| Compound | Case | Method | Work function [eV] |
|---|---|---|---|
| SnMoSe4 | ultrathin sheet, uniaxial strain of +0.8% in the sheet plane, transverse to the shortest primitive vector | DFT (PBE) | 5.3 |
| silicon ditelluride (SiTe2) | ultrathin sheet | DFT (LDA) | 5.0 |